{"compound": "ZnAu9Mg2", "space_group": "P4/mmm", "method": "r²SCAN", "electric field gradient (EFG) Vzz at magnesium nuclei [×10²¹ V/m²]": 0.02, "electric field gradient (EFG) Vzz at zinc nuclei [×10²¹ V/m²]": -0.15, "EFG asymmetry parameter η at the Zn site": 0.00, "abs(CQ) for Zn [MHz]": 0.448, "highest ν_NQR(Zn) [MHz]": 0.134}
{"compound": "Ag3CaTe3", "space_group": "R-3", "method": "r2SCAN+rVV10", "electric field gradient (EFG) Vzz at silver nuclei [×10²¹ V/m²]": 2.32, "EFG asymmetry parameter η at the Ag site": 0.71, "electric field gradient (EFG) Vzz at calcium nuclei [×10²¹ V/m²]": 0.42, "EFG asymmetry parameter η at the Ca site": 0.00, "abs(CQ) for Ca [MHz]": 0.413, "highest ν_NQR(Ca) [MHz]": 0.089}
{"compound": "In2LaCa", "space_group": "P4/mmm", "method": "r²SCAN", "electric field gradient (EFG) Vzz at calcium nuclei [×10²¹ V/m²]": -0.08, "EFG asymmetry parameter η at the Ca site": 0.00, "abs(CQ) for Ca [MHz]": 0.079, "highest ν_NQR(Ca) [MHz]": 0.017, "electric field gradient (EFG) Vzz at lanthanum nuclei [×10²¹ V/m²]": -0.73, "EFG asymmetry parameter η at the La site": 0.00}
{"compound": "ZrDy3Cs3S8", "space_group": "R-3m", "method": "r2SCAN+rVV10", "electric field gradient (EFG) Vzz at cesium nuclei [×10²¹ V/m²]": -16.6, "EFG asymmetry parameter η at the Cs site": 0.39, "abs(CQ) for Cs [MHz]": 1.38, "highest ν_NQR(Cs) [MHz]": 0.291, "electric field gradient (EFG) Vzz at zirconium nuclei [×10²¹ V/m²]": 1.31, "EFG asymmetry parameter η at the Zr site": 0.00}
{"compound": "Tl2SrMgCl6", "space_group": "R-3", "method": "r2SCAN+rVV10", "electric field gradient (EFG) Vzz at magnesium nuclei [×10²¹ V/m²]": 0.077, "EFG asymmetry parameter η at the Mg site": 0.00, "abs(CQ) for Mg [MHz]": 0.370, "highest ν_NQR(Mg) [MHz]": 0.111, "electric field gradient (EFG) Vzz at chlorine nuclei [×10²¹ V/m²]": 4.05, "EFG asymmetry parameter η at the Cl site": 0.12}
{"compound": "Ga3AsS3", "space_group": "Cm", "method": "r²SCAN", "electric field gradient (EFG) Vzz at arsenic nuclei [×10²¹ V/m²]": -5.25, "EFG asymmetry parameter η at the As site": 0.77, "abs(CQ) for As [MHz]": 39.5, "highest ν_NQR(As) [MHz]": 21.6}
{"compound": "CoTa2B2", "space_group": "Immm", "method": "r²SCAN", "electric field gradient (EFG) Vzz at tantalum nuclei [×10²¹ V/m²]": 2.43, "EFG asymmetry parameter η at the Ta site": 0.95, "abs(CQ) for Ta [MHz]": 186, "highest ν_NQR(Ta) [MHz]": 36.0, "electric field gradient (EFG) Vzz at cobalt nuclei [×10²¹ V/m²]": 2.19, "EFG asymmetry parameter η at the Co site": 0.77}
{"compound": "V3SrO9", "space_group": "C2221", "method": "r²SCAN", "electric field gradient (EFG) Vzz at strontium nuclei [×10²¹ V/m²]": -4.94, "EFG asymmetry parameter η at the Sr site": 0.35, "abs(CQ) for Sr [MHz]": 36.4, "highest ν_NQR(Sr) [MHz]": 6.01}
{"compound": "ZrSc2Rb2S6", "space_group": "C2/m", "method": "r2SCAN+rVV10", "electric field gradient (EFG) Vzz at rubidium nuclei [×10²¹ V/m²]": -7.26, "EFG asymmetry parameter η at the Rb site": 0.02, "abs(CQ) for Rb [MHz]": 23.4, "highest ν_NQR(Rb) [MHz]": 11.7, "electric field gradient (EFG) Vzz at scandium nuclei [×10²¹ V/m²]": 0.121, "EFG asymmetry parameter η at the Sc site": 0.58}
{"compound": "In3Nb4Sc2C3", "space_group": "C2/c", "method": "r²SCAN", "electric field gradient (EFG) Vzz at scandium nuclei [×10²¹ V/m²]": 1.54, "EFG asymmetry parameter η at the Sc site": 0.51, "abs(CQ) for Sc [MHz]": 8.17, "highest ν_NQR(Sc) [MHz]": 1.70}
{"compound": "Pt3NiB2", "space_group": "Pm", "method": "r²SCAN", "electric field gradient (EFG) Vzz at nickel nuclei [×10²¹ V/m²]": -4.97, "EFG asymmetry parameter η at the Ni site": 0.32, "abs(CQ) for Ni [MHz]": 19.5, "highest ν_NQR(Ni) [MHz]": 9.91}
{"compound": "C8H7CuIN3", "space_group": "P-1", "method": "r2SCAN+rVV10", "electric field gradient (EFG) Vzz at copper nuclei [×10²¹ V/m²]": -7.78, "EFG asymmetry parameter η at the Cu site": 0.32, "abs(CQ) for Cu [MHz]": 41.4, "highest ν_NQR(Cu) [MHz]": 21.0, "electric field gradient (EFG) Vzz at iodine nuclei [×10²¹ V/m²]": -11.9, "EFG asymmetry parameter η at the I site": 0.25}
{"compound": "InFr5Cl6", "space_group": "C2/m", "method": "r2SCAN+rVV10", "electric field gradient (EFG) Vzz at indium nuclei [×10²¹ V/m²]": 0.58, "EFG asymmetry parameter η at the In site": 0.14, "abs(CQ) for In [MHz]": 10.7, "highest ν_NQR(In) [MHz]": 1.79}
{"compound": "SnAuCsSe3", "space_group": "C2/m", "method": "r2SCAN+rVV10", "electric field gradient (EFG) Vzz at cesium nuclei [×10²¹ V/m²]": 5.99, "EFG asymmetry parameter η at the Cs site": 0.06, "abs(CQ) for Cs [MHz]": 0.497, "highest ν_NQR(Cs) [MHz]": 0.106, "electric field gradient (EFG) Vzz at tin nuclei [×10²¹ V/m²]": 10.9, "EFG asymmetry parameter η at the Sn site": 0.74}
{"compound": "Hf2Co2Si", "space_group": "Cmmm", "method": "r²SCAN", "electric field gradient (EFG) Vzz at hafnium nuclei [×10²¹ V/m²]": -12.0, "EFG asymmetry parameter η at the Hf site": 0.70, "abs(CQ) for Hf [MHz]": 979, "highest ν_NQR(Hf) [MHz]": 199, "electric field gradient (EFG) Vzz at cobalt nuclei [×10²¹ V/m²]": 8.97, "EFG asymmetry parameter η at the Co site": 0.19}
{"compound": "C13H12Cl2O6Zn", "space_group": "P-1", "method": "r2SCAN+rVV10", "electric field gradient (EFG) Vzz at zinc nuclei [×10²¹ V/m²]": 6.56, "EFG asymmetry parameter η at the Zn site": 0.32, "abs(CQ) for Zn [MHz]": 19.4, "highest ν_NQR(Zn) [MHz]": 5.69}
{"compound": "Au3Nb4Ta2C3", "space_group": "C2/c", "method": "r²SCAN", "electric field gradient (EFG) Vzz at tantalum nuclei [×10²¹ V/m²]": 6.53, "EFG asymmetry parameter η at the Ta site": 0.09, "abs(CQ) for Ta [MHz]": 501, "highest ν_NQR(Ta) [MHz]": 107}
{"compound": "PdMgLa4", "space_group": "F-43m", "method": "r²SCAN", "electric field gradient (EFG) Vzz at magnesium nuclei [×10²¹ V/m²]": 0.32, "EFG asymmetry parameter η at the Mg site": 0.00, "abs(CQ) for Mg [MHz]": 1.55, "highest ν_NQR(Mg) [MHz]": 0.464, "electric field gradient (EFG) Vzz at palladium nuclei [×10²¹ V/m²]": 14.0, "EFG asymmetry parameter η at the Pd site": 0.00}
{"compound": "RhSbSe", "space_group": "P213", "method": "r²SCAN", "electric field gradient (EFG) Vzz at selenium nuclei [×10²¹ V/m²]": 7.88, "EFG asymmetry parameter η at the Se site": 0.00}
{"compound": "GaNi6La2Si", "space_group": "C2/m", "method": "r²SCAN", "electric field gradient (EFG) Vzz at lanthanum nuclei [×10²¹ V/m²]": -5.00, "EFG asymmetry parameter η at the La site": 0.61, "abs(CQ) for La [MHz]": 24.9, "highest ν_NQR(La) [MHz]": 5.13, "electric field gradient (EFG) Vzz at gallium nuclei [×10²¹ V/m²]": -9.03, "EFG asymmetry parameter η at the Ga site": 0.39}
{"compound": "Pt3CoSc4", "space_group": "Pmmm", "method": "r²SCAN", "electric field gradient (EFG) Vzz at cobalt nuclei [×10²¹ V/m²]": -2.94, "EFG asymmetry parameter η at the Co site": 0.06, "abs(CQ) for Co [MHz]": 29.8, "highest ν_NQR(Co) [MHz]": 6.39}
{"compound": "Tl2Na3RbI6", "space_group": "C2/m", "method": "r2SCAN+rVV10", "electric field gradient (EFG) Vzz at rubidium nuclei [×10²¹ V/m²]": -1.89, "EFG asymmetry parameter η at the Rb site": 0.27, "abs(CQ) for Rb [MHz]": 6.09, "highest ν_NQR(Rb) [MHz]": 3.08, "electric field gradient (EFG) Vzz at thallium nuclei [×10²¹ V/m²]": -3.11, "EFG asymmetry parameter η at the Tl site": 0.08}
{"compound": "BiNiTe", "space_group": "P3m1", "method": "r2SCAN+rVV10", "electric field gradient (EFG) Vzz at bismuth nuclei [×10²¹ V/m²]": 29.5, "EFG asymmetry parameter η at the Bi site": 0.00, "abs(CQ) for Bi [MHz]": 301, "highest ν_NQR(Bi) [MHz]": 50.1, "electric field gradient (EFG) Vzz at nickel nuclei [×10²¹ V/m²]": 0.69, "EFG asymmetry parameter η at the Ni site": 0.00}
{"compound": "FeSrF5", "space_group": "Immm", "method": "r2SCAN+U", "electric field gradient (EFG) Vzz at strontium nuclei [×10²¹ V/m²]": 7.90, "EFG asymmetry parameter η at the Sr site": 0.11, "abs(CQ) for Sr [MHz]": 58.3, "highest ν_NQR(Sr) [MHz]": 9.70, "electric field gradient (EFG) Vzz at iron nuclei [×10²¹ V/m²]": -6.08, "EFG asymmetry parameter η at the Fe site": 0.69}
{"compound": "ZnCu3Hf", "space_group": "P21/m", "method": "r²SCAN", "electric field gradient (EFG) Vzz at hafnium nuclei [×10²¹ V/m²]": 4.80, "EFG asymmetry parameter η at the Hf site": 0.46, "abs(CQ) for Hf [MHz]": 392, "highest ν_NQR(Hf) [MHz]": 82.0, "electric field gradient (EFG) Vzz at zinc nuclei [×10²¹ V/m²]": 1.40, "EFG asymmetry parameter η at the Zn site": 0.79}
{"compound": "Np2Tl3RbSe6", "space_group": "C2/m", "method": "r2SCAN+rVV10", "electric field gradient (EFG) Vzz at rubidium nuclei [×10²¹ V/m²]": 5.59, "EFG asymmetry parameter η at the Rb site": 0.91, "abs(CQ) for Rb [MHz]": 18.1, "highest ν_NQR(Rb) [MHz]": 10.2}
{"compound": "Ti3Fe4Ge2Si2", "space_group": "Immm", "method": "r²SCAN", "electric field gradient (EFG) Vzz at iron nuclei [×10²¹ V/m²]": -3.81, "EFG asymmetry parameter η at the Fe site": 0.18, "electric field gradient (EFG) Vzz at germanium nuclei [×10²¹ V/m²]": 8.91, "EFG asymmetry parameter η at the Ge site": 0.93, "abs(CQ) for Ge [MHz]": 42.2, "highest ν_NQR(Ge) [MHz]": 6.51}
{"compound": "SrMgZn10", "space_group": "Pmmm", "method": "r²SCAN", "electric field gradient (EFG) Vzz at magnesium nuclei [×10²¹ V/m²]": 1.01, "EFG asymmetry parameter η at the Mg site": 0.23, "abs(CQ) for Mg [MHz]": 4.87, "highest ν_NQR(Mg) [MHz]": 1.45}
{"compound": "Bi8Au3Ni", "space_group": "R-3", "method": "r2SCAN+rVV10", "electric field gradient (EFG) Vzz at nickel nuclei [×10²¹ V/m²]": -1.54, "EFG asymmetry parameter η at the Ni site": 0.00, "abs(CQ) for Ni [MHz]": 6.02, "highest ν_NQR(Ni) [MHz]": 3.01}
{"compound": "Mg14CoCrO16", "space_group": "P4/mmm", "method": "r2SCAN+U", "electric field gradient (EFG) Vzz at cobalt nuclei [×10²¹ V/m²]": -5.31, "EFG asymmetry parameter η at the Co site": 0.22, "abs(CQ) for Co [MHz]": 53.9, "highest ν_NQR(Co) [MHz]": 11.5, "electric field gradient (EFG) Vzz at chromium nuclei [×10²¹ V/m²]": -4.16, "EFG asymmetry parameter η at the Cr site": 0.00}
{"compound": "ReY2Ba3O9", "space_group": "P-3m1", "method": "r²SCAN", "electric field gradient (EFG) Vzz at yttrium nuclei [×10²¹ V/m²]": -0.58, "EFG asymmetry parameter η at the Y site": 0.00, "electric field gradient (EFG) Vzz at rhenium nuclei [×10²¹ V/m²]": -20.7, "EFG asymmetry parameter η at the Re site": 0.00, "abs(CQ) for Re [MHz]": 971, "highest ν_NQR(Re) [MHz]": 291}
{"compound": "AlSc8C4", "space_group": "I4/m", "method": "r²SCAN", "electric field gradient (EFG) Vzz at aluminum nuclei [×10²¹ V/m²]": 1.52, "EFG asymmetry parameter η at the Al site": 0.00, "abs(CQ) for Al [MHz]": 5.37, "highest ν_NQR(Al) [MHz]": 1.61, "electric field gradient (EFG) Vzz at carbon nuclei [×10²¹ V/m²]": 0.78, "EFG asymmetry parameter η at the C site": 0.25}